4H-CSi, Co interstitial defect, 4H polytype, charge 0, spin 1/2, about Cs symmetry, nucleus: C with 4 Si at 1.81 to 1.95 Å and 1 Co at 1.98 Å, 1.98 Å from the atom with the most spin; HSE06 (remark: this charge is never the stable one); isotropic HFCC for ¹³C: -6.31 MHz; dipolar ¹³C hyperfine coupling constant T (A∥ = a_iso + 2T): 2.14 MHz; N↑ − N↓ in the atom's Voronoi cell: -0.001 electrons; atomic s spin population ρs (PAW sphere): -0.001 electrons; l = 1 component of the spin population in the atom's PAW sphere: -0.001 electrons